Calculated properties

orthorhombic Sc₂GeP (010) in Cmcm, no. 63 / the study of adsorption in HSE06 (starting from r2SCAN's structures) / adsorption energy of O by HSE06: -1.35 eV / adsorption energy of S by HSE06: -1.79 eV / adsorption energy of O less that of S by HSE06: 0.437 eV
cubic intermetallic Nb₃W (110) in Fm-3m, no. 225 / the study of adsorption in HSE06 (starting from r2SCAN's structures) / adsorption energy of O by HSE06: -2.253 eV
orthorhombic Ag₂BaSiS₄ (010) in I222, no. 23 / the study of adsorption in HSE06 (starting from r2SCAN+rVV10's structures) / adsorption energy of O by HSE06: 1.41 eV / adsorption energy of S by HSE06: 0.68 eV / adsorption energy of O less that of S by HSE06: 0.73 eV
rhombohedral Y₂Hf₂N₃ (yttrium hafnium nitride) in R-3m, no. 166, (10-17) surface plane / the study of adsorption in HSE06 (starting from r2SCAN's structures) / adsorption energy of O by HSE06: -3.459 eV
gallium(III) antimonide (110) / the study of adsorption in HSE06 (starting from r2SCAN+rVV10's structures) / adsorption energy of O by HSE06: 1.13 eV / adsorption energy of S by HSE06: -0.09 eV / adsorption energy of O less that of S by HSE06: 1.219 eV
sulvanite-type copper vanadium telluride (100) / the study of adsorption in HSE06 (starting from r2SCAN+rVV10's structures) / adsorption energy of O by HSE06: 1.47 eV / adsorption energy of S by HSE06: 0.52 eV / adsorption energy of O less that of S by HSE06: 0.96 eV
W2N3 in P63/mmc, (0001) surface, slab: large / the study of adsorption in HSE06 (starting from r2SCAN's structures) / adsorption energy of O by HSE06: -1.145 eV
orthorhombic GaAl₄Sb₅ (gallium aluminum antimonide) in Imm2, no. 44, (100) surface plane / the study of adsorption in HSE06 (starting from r2SCAN+rVV10's structures) / adsorption energy of O by HSE06: 0.10 eV / adsorption energy of S by HSE06: -0.28 eV / adsorption energy of O less that of S by HSE06: 0.38 eV
tetragonal intermetallic Ta₄CoBe (110) in I422, no. 97 / the study of adsorption in HSE06 (starting from r2SCAN's structures) / adsorption energy of O by HSE06: -2.141 eV
monoclinic ScSbSe₃ (001) in P2₁/m, no. 11 / the study of adsorption in HSE06 (starting from r2SCAN+rVV10's structures) / adsorption energy of O by HSE06: 2.17 eV
Sm3Ni6Ga2 in Im-3m, (110) surface / the study of adsorption in HSE06 (starting from r2SCAN's structures) / adsorption energy of O by HSE06: -2.45 eV / adsorption energy of N by HSE06: -1.57 eV / adsorption energy of N less that of O by HSE06: 0.878 eV
stannite-type GaZn₂CuSe₄ (102) / the study of adsorption in HSE06 (starting from r2SCAN's structures) / adsorption energy of O by HSE06: 2.30 eV / adsorption energy of S by HSE06: 0.83 eV / adsorption energy of O less that of S by HSE06: 1.47 eV
monoclinic Hf₂CoGe₂ (hafnium cobalt germanide) in C2/m, no. 12, (20-1) surface plane / the study of adsorption in HSE06 (starting from r2SCAN's structures) / adsorption energy of O by HSE06: -1.656 eV
orthorhombic HfTi₃N₂ (hafnium titanium nitride) in Amm2, no. 38, (010) surface plane / the study of adsorption in HSE06 (starting from r2SCAN's structures) / adsorption energy of O by HSE06: -3.08 eV
monoclinic YBiS₃ (yttrium bismuth sulfide) in P2₁/m, no. 11, (10-1) surface plane / the study of adsorption in HSE06 (starting from r2SCAN+rVV10's structures) / adsorption energy of O by HSE06: 1.29 eV / adsorption energy of S by HSE06: 0.13 eV / adsorption energy of O less that of S by HSE06: 1.15 eV
orthorhombic TiNb₃C₄ (titanium niobium carbide) in Cmmm, no. 65, (201) surface plane / the study of adsorption in HSE06 (starting from r2SCAN's structures) / adsorption energy of O by HSE06: 0.607 eV